First-principles data

* Hf2CuAg3 (P4mm): r²SCAN avg. Bader vol. (Hf) 15.1 Å3, avg. Bader vol. (Cu) 16.1 Å3, avg. Bader vol. (Ag) 19.7 Å3